Calculated properties

CuInBr4 (C2/m, #12), under 2 GPa by PBE+D3(BJ) (remark: doubtful) -> me* 0.34 m₀